Formula; Case; Functional; Remark; Result
amorphous In-Ga-Zn oxide (In:Ga:Zn = 5:1:6); O atom (neighbours Zn at 1.95 Å (which has 4 O), In at 2.04 Å (5 O), In at 2.09 Å (6 O)), defect-free, quenched sample 4, 1 eV broadening, energy scale calibrated to ZnO's measured peak; LAK with a full core hole on r²SCAN geometries; "not checked against measurements; a learned potential made the glass"; "O K-edge XAS peak cross-section (1st of 4 peaks) 0.69 Mb; maximum cross-section σ_max of O K-edge absorption peak 2 of 4 0.73 Mb; O K-edge NEXAFS cross section at the 3rd of 4 maxima 0.88 Mb; σ_peak (O K-edge, peak 4 of 4) 0.30 Mb"
amorphous oxide with a metal composition of In:Ga:Zn = 2:1:1; "O atom (neighbours In at 2.08 Å (which has 5 O), In at 2.13 Å (6 O), In at 2.16 Å (5 O); 2.86 Å from the defect) at an O vacancy (charge 0; the missing O was bonded to 2 In and 2 Zn; nearest metals Zn at 1.6 Å, Zn at 1.9 Å, In at 2.1 Å, In at 2.5 Å and Ga at 3.4 Å), 1 eV broadening, energy scale calibrated to ZnO's measured peak"; r²SCAN with half a core hole; "not checked against measurements; a learned potential made the glass"; "O K-edge XAS peak cross-section (1st of 3 peaks) 1.30 Mb; maximum cross-section σ_max of O K-edge absorption peak 2 of 3 0.81 Mb; O K-edge NEXAFS cross section at the 3rd of 3 maxima 0.62 Mb"